Simulation summary

TaCoP (space group Pnma) by r²SCAN → self-consistent r2SCAN energy-product limit 11 kJ/m³, r2SCAN saturation magnetization μ_0M_s 0.23 T